r2SCAN predicts that orthorhombic La-Sn compound LaSn (Cmcm) has a bulk modulus B of 60 GPa.

r2SCAN gives hexagonal hafnium gold antimonide (Hf6AuSb2) (P-62m) a bulk modulus B of 133 GPa.

r2SCAN predicts that hexagonal tantalum manganese silicide (Ta2Mn3Si) (P63/mmc) has a bulk modulus B of 202 GPa.

r2SCAN predicts that cubic calcium magnesium iron hydride (Ca4Mg4Fe3H22) (P-43m) has a bulk modulus B of 66 GPa.

r2SCAN gives Ta3Te4 (C2/m) a bulk modulus B of 75 GPa.

r2SCAN gives orthorhombic vanadium molybdenum boride (V2MoB4) (Immm) a bulk modulus B of 304 GPa.

r2SCAN predicts that hexagonal Fe-Ni compound Fe2Ni7 (P-62m) has a bulk modulus B of 208 GPa.

r2SCAN gives rhombohedral strontium palladium oxide (Sr4PdO6) (R-3c) a bulk modulus B of 104 GPa.

r2SCAN predicts that hexagonal scandium cobalt arsenide (Sc2Co12As7) (P-6) has a bulk modulus B of 175 GPa.

r2SCAN gives trigonal chromium manganese antimonide (CrMnSb2) (P-3m1) a bulk modulus B of 66 GPa.

r2SCAN predicts that tetragonal Ti-Nb-Mn compound TiNb2Mn (I4/mmm) has a bulk modulus B of 176 GPa.

r2SCAN gives Ba2Sb2O5 (P21/c) a bulk modulus B of 49 GPa.

r2SCAN gives orthorhombic titanium tungsten boride (TiWB4) (Immm) a bulk modulus B of 306 GPa.

r2SCAN predicts that monoclinic yttrium nickel boride (Y2Ni5B4) (C2/m) has a bulk modulus B of 168 GPa.

r2SCAN+U+rVV10 gives NaFeCl4 (P212121) a bulk modulus B of 16 GPa.

r2SCAN gives molybdenum (Mo) a bulk modulus B of 274 GPa. Measurements on it find a bulk modulus of 261 GPa (bcc).